Calculated properties

Crystal & System & Theory & Remark & Energy change on ligand uptake [eV] \\
\hline
α-AlF$_3$(01$\bar{1}$2), 5c site & reaction Al* + F* + Al(CH3)3(g) → Al(CH3)* + AlF(CH3)2(g) at a top Al atom (originally bonded to 5 F), 1.92 nm² supercell & r²SCAN+rVV10 & not checked against measurements; a state may be metastable & 0.73 \\